First-principles data

Q: What does r2SCAN+rVV10 give for In<sub>5</sub>Se (space group C2/m)?
A: The density is 6.73 g/cm³, the cohesive energy is 2.82 eV/atom and the states at Fermi level is 0.37 per eV per atom.

Task: estimate the r2SCAN+rVV10 result for SbI<sub>3</sub>Cl<sub>8</sub> (space group P-1).
Answer: density 3.50 g/cm³, energy above competing phases -14 meV/atom and cohesive energy 2.04 eV/atom

Q: What does r2SCAN+rVV10 give for ordered CaHf<sub>0.75</sub>Ti<sub>0.25</sub>O<sub>3</sub> (space group I4mm)?
A: The density is 5.87 g/cm³, the energy above competing phases is 131 meV/atom and the cohesive energy is 6.93 eV/atom.

Task: estimate the r²SCAN result for Co<sub>5</sub>Sm<sub>2</sub>B<sub>4</sub> (space group Fmmm).
Answer: density 8.40 g/cm³, energy above competing phases 30 meV/atom and states at Fermi level 0.26 per eV per atom

Q: What does r2SCAN+rVV10 give for Li2ZnSe2 (space group P3m1)?
A: The density is 4.19 g/cm³, the energy above competing phases is 34 meV/atom and the cohesive energy is 3.21 eV/atom.

Task: estimate the r2SCANh result for Ag16Ga7Al8SbS32 (space group I-4).
Answer: density 4.28 g/cm³ and energy above competing phases 22 meV/atom

Task: estimate the r2SCAN+U result for MnTbO<sub>4</sub> (space group I4<sub>1</sub>/amd).
Answer: density 5.83 g/cm³ and energy above competing phases 118 meV/atom

Task: estimate the r²SCAN result for CrPb<sub>3</sub>O<sub>6</sub> (space group Cmc2<sub>1</sub>).
Answer: density 7.37 g/cm³, energy above competing phases 20 meV/atom and cohesive energy 4.46 eV/atom

Task: estimate the r2SCAN+U result for Li<sub>12</sub>Fe<sub>4</sub>TaO<sub>32</sub>H<sub>4</sub>P<sub>7</sub> (space group P1).
Answer: density 3.45 g/cm³ and energy above competing phases 66 meV/atom

Task: estimate the r²SCAN result for diamond cubic silicon.
Answer: density 2.31 g/cm³, energy above competing phases 0 meV/atom and cohesive energy 4.67 eV/atom
Experimentally, it has a density of 2.33 g/cm³ (diamond type) and a cohesive energy of 4.63 eV per atom (experimental).

Task: estimate the HSE result for Sn<sub>16</sub>PdCu<sub>12</sub>Ca<sub>3</sub>O<sub>48</sub> (space group Fmm2).
Answer: density 6.75 g/cm³ and energy above competing phases 49 meV/atom

Task: estimate the r²SCAN result for HfMg<sub>7</sub>Pr<sub>24</sub> (space group P4/mmm).
Answer: density 5.95 g/cm³, energy above competing phases 56 meV/atom and states at Fermi level 1.16 per eV per atom

Task: estimate the r2SCAN+rVV10 result for ordered ZnSe<sub>0.2</sub>S<sub>0.8</sub> (space group R3m).
Answer: density 4.45 g/cm³, energy above competing phases 8 meV/atom and cohesive energy 3.28 eV/atom

Q: What does r2SCAN+rVV10 give for SnCu (space group P2<sub>1</sub>3)?
A: The density is 8.30 g/cm³, the energy above competing phases is 292 meV/atom, the cohesive energy is 3.52 eV/atom and the states at Fermi level is 0.40 per eV per atom.

Task: estimate the vdW-DF3-opt2 result for ZrSiTe4 (space group Cmc21).
Answer: density 6.09 g/cm³ and energy above competing phases -3 meV/atom

Q: What does r²SCAN give for inverse spinel Mg2SnO4 (space group Imma)?
A: The density is 4.76 g/cm³, the energy above competing phases is 10 meV/atom and the cohesive energy is 5.08 eV/atom.
In the lab, Mg2SnO4 (Fd-3m) shows a density of 4.74 g/cm³.

Task: estimate the r²SCAN result for SnSrGeO<sub>5</sub> (space group P-1).
Answer: density 5.50 g/cm³, energy above competing phases -21 meV/atom and cohesive energy 5.15 eV/atom

Task: estimate the r²SCAN result for WSi (space group P4/nmm).
Answer: density 12.58 g/cm³, energy above competing phases 6 meV/atom, cohesive energy 6.55 eV/atom and states at Fermi level 0.19 per eV per atom

Task: estimate the r²SCAN result for NbSiO<sub>4</sub> (space group Pmmn).
Answer: density 4.43 g/cm³, energy above competing phases 90 meV/atom and cohesive energy 6.56 eV/atom

Task: estimate the r²SCAN result for K2ZnGeH(SH)S3 (space group P-1).
Answer: density 2.58 g/cm³, energy above competing phases 23 meV/atom and cohesive energy 3.19 eV/atom

Task: estimate the r²SCAN result for Ga<sub>2</sub>HgO<sub>4</sub> (space group Fd-3m).
Answer: density 8.14 g/cm³, energy above competing phases 44 meV/atom and cohesive energy 4.03 eV/atom

Task: estimate the r²SCAN result for FeY<sub>2</sub>Ge<sub>4</sub> (space group P2<sub>1</sub>).
Answer: density 6.41 g/cm³, energy above competing phases 8 meV/atom, cohesive energy 4.66 eV/atom and states at Fermi level 0.37 per eV per atom

Q: What does r²SCAN give for RhNiSr<sub>2</sub> (space group R3m)?
A: The density is 4.55 g/cm³, the energy above competing phases is -34 meV/atom, the cohesive energy is 3.61 eV/atom and the states at Fermi level is 1.09 per eV per atom.

Task: estimate the r²SCAN result for Mg4NiPb (space group Immm).
Answer: density 4.81 g/cm³, energy above competing phases 27 meV/atom, cohesive energy 2.50 eV/atom and states at Fermi level 0.26 per eV per atom